Computed values

Formula, Case, Functional, Remark, Result
bare W(110) substrate, "ordered monolayer of the sulfonic acid C10H5F17O3S (R-SO3H → RSO3* + ½ H2, R = 1H,1H,2H,2H-perfluorodecyl), 3.54 molecules per nm², 1 per cell", optB88-vdW on rev-vdW-DF2 geometries, this kind of calculation missed its lab check; such changes were mostly too negative; noisy by about 0.05 eV, change in work function on coating -1.15 eV
bare α-Al2O3(0001), "ordered monolayer of the carboxylic acid C12H24O2 (R-COOH → RCOO* + H*, R = undecyl, H* on a surface anion), 5.11 molecules per nm², 1 per cell", optB88-vdW on rev-vdW-DF2 geometries, this kind of calculation missed its lab check; such changes were mostly too negative, "change in work function on coating (the step in the vacuum level, with no band bending) -0.38 eV"
bare monoclinic HfO2(-111) substrate, "ordered monolayer of the thiol C18H38S (R-SH → RS* + H*, R = octadecyl, H* on a surface anion), 4.58 molecules per nm², 2 per cell", BEEF-vdW on rev-vdW-DF2 geometries, "this kind of calculation missed its lab check; such changes were mostly too negative; protons moved, so the layer isn't quite the equation's product", "change in work function on coating (the step in the vacuum level, with no band bending) -0.60 eV"
bare Mo(110) substrate, "ordered monolayer of the carboxylic acid C13H23F3O2 (R-COOH → RCOO* + ½ H2, R = 12,12,12-trifluorododecyl), 4.77 molecules per nm², 1 per cell", BEEF-vdW on rev-vdW-DF2 geometries, "this kind of calculation missed its lab check; such changes were mostly too negative; a carboxylate has bent over, and binds through its carbon too", change in work function on coating 0.73 eV
bare Cu(100), "ordered monolayer of the amine C4H11N (R-NH2 → RNH2*, R = butyl), 4.51 molecules per nm², 2 per cell", rev-vdW-DF2, this kind of calculation missed its lab check; such changes were mostly too negative; not every molecule is bonded to the surface, change in work function on coating -1.80 eV
bare Ru(0001) substrate, "ordered monolayer of the thiol C12H10S (R-SH → RS* + ½ H2, R = biphenyl-4-yl), 3.17 molecules per nm², 1 per cell", BEEF-vdW on rev-vdW-DF2 geometries, this kind of calculation missed its lab check; such changes were mostly too negative, change in work function on coating -1.29 eV
bare Rh(111) substrate, "ordered monolayer of the thiol C12H26S (R-SH → RS* + ½ H2, R = dodecyl), 4.02 molecules per nm², 1 per cell", rev-vdW-DF2, this kind of calculation missed its lab check; such changes were mostly too negative, change in work function on coating -1.62 eV
bare Ta(110) substrate, "ordered monolayer of the phosphonic acid C8H19O3P (R-PO(OH)2 → RPO3H* + ½ H2, R = octyl), 4.35 molecules per nm², 1 per cell", BEEF-vdW on rev-vdW-DF2 geometries, this kind of calculation missed its lab check; such changes were mostly too negative, change in work function on coating -2.40 eV